Calculated properties

[r2SCAN meta-GGA] SrTiNbIr2 [#119]: resistivity times mean free path along worst axis = 22.2 ×10⁻¹⁶ Ω m²
[r2SCAN meta-GGA] PdGeBi [#12]: resistivity times mean free path along worst axis = 21.5 ×10⁻¹⁶ Ω m²
[r2SCAN meta-GGA] CaMgZn [#189]: resistivity times mean free path along worst axis = 14.1 ×10⁻¹⁶ Ω m²
[r2SCAN meta-GGA] CaY5 [P-62m]: resistivity times mean free path along worst axis = 95.2 ×10⁻¹⁶ Ω m²
[r2SCAN meta-GGA] Ir2GeSi [P21/m]: resistivity times mean free path along worst axis = 27.9 ×10⁻¹⁶ Ω m²
[r2SCAN meta-GGA] Ba2Pd6InAl [#12]: resistivity times mean free path along worst axis = 32.8 ×10⁻¹⁶ Ω m²
[r2SCAN meta-GGA] Ti2Pt2Cu2ZnAl [#115]: resistivity times mean free path along worst axis = 14.9 ×10⁻¹⁶ Ω m²
[r2SCAN meta-GGA] TiRu7O16 [#71]: resistivity times mean free path along worst axis = 35.0 ×10⁻¹⁶ Ω m², spin polarisation of current = -18 %
[r2SCAN meta-GGA] Ru2ZrAl [#123]: resistivity times mean free path along worst axis = 12.7 ×10⁻¹⁶ Ω m²
[r2SCAN meta-GGA] HfTaB4 [#71]: resistivity times mean free path along worst axis = 10.3 ×10⁻¹⁶ Ω m²
[r2SCAN meta-GGA] RhPt3Cu [#11]: resistivity times mean free path along worst axis = 16.5 ×10⁻¹⁶ Ω m², spin polarisation of current = -14 %
[r2SCAN meta-GGA] SrIr2GeAs [#107]: resistivity times mean free path along worst axis = 22.2 ×10⁻¹⁶ Ω m²
[r2SCAN meta-GGA] MgPt5 [Cmmm]: resistivity times mean free path along worst axis = 15.9 ×10⁻¹⁶ Ω m²
[r2SCAN meta-GGA] Hf3Mn2In3 [#189]: resistivity times mean free path along worst axis = 35.8 ×10⁻¹⁶ Ω m², spin polarisation of current = 33 %
[r2SCAN meta-GGA] Y2Ni3RuGa4 [P-4m2]: resistivity times mean free path along worst axis = 26.3 ×10⁻¹⁶ Ω m²
[r2SCAN meta-GGA] Ca2MnSi2 [#12]: resistivity times mean free path along worst axis = 180 ×10⁻¹⁶ Ω m²